Compound & Symmetry & System & Theory & Remark & Result & experimental value \\
\hline
IrRb2O2F4(110) slab & #12 & 10.3 Å film & DFT-HSE06 & - & net magnetic moment μ 0.11 μ_B/atom & - \\
Mg4KSb3 & #123 & neutral antisite Sb on the Mg sublattice, 32-atom cell & DFT-r2SCAN & - & mean radial shift ⟨Δr⟩ of the defect's first neighbours (negative if inward) 0.068 Å; largest host-atom relaxation distance 0.310 Å & - \\
PdPt2RhSc4 & #166 & neutral Sc monovacancy (next to 3 Pd, 4 Pt and 1 Rh), 32-atom cell, from the pure elements & DFT-PBEsol & - & ΔEf 2.85 eV & - \\
SrPb2Te3 & C2/m & In substituting for Pb, 1 in 10 & DFT-r2SCAN & - & a 8.045 Å; unit-cell edge length b 14.01 Å; cell parameter along the c axis 4.655 Å; doped-site bond distance d_avg, averaged over the 6 nearest neighbours 3.217 Å; volumetric strain based on volume per atom -0.714 % & - \\
LiAg3Br4 & I-42m & Zn substituting for Li, 1 in 4 & DFT-r2SCAN & - & a 6.183 Å; cell parameter along the c axis 12.19 Å; doped-site bond distance d_avg, averaged over the 4 nearest neighbours 2.484 Å; volumetric strain based on volume per atom 0.959 % & - \\
CuRu4Zr5 & #123 & - & DFT-HSE06 & doubtful: it includes the strain energy of another functional's geometry & ΔEf -0.72 eV atom⁻¹ & - \\
Cu3Sc2 & #139 & - & MACE-MPA-0 (machine-learned potential) & - & bulk modulus 92 GPa & - \\
AlSrO3 & #221 & - & MACE-MPA-0 (machine-learned potential) & - & cell volume per atom 11.5 Å3/atom & - \\
AlRu3Sc2(010) slab & #65 & 19.7 Å film & DFT-PBEsol & - & work function φ 4.21 eV & - \\
As2S5 & Fdd2 & - & DFT-HSE06 & - & theoretical maximum gap around the Fermi energy 3.103 eV; theoretical energy of the lowest unoccupied state relative to the highest occupied state 3.103 eV & As2S5 (amorphous): optical gap 2.2 eV (optical absorption edge) \\
Mo5Sc & #65 & - & DFT-r2SCAN & - & cell volume per atom 16.2 Å3/atom & - \\
AlGa5N3P3 & #8 & neutral Ga monovacancy (next to 4 P), 36-atom cell, from the pure elements & DFT-r2SCAN & - & ΔEf 2.75 eV & - \\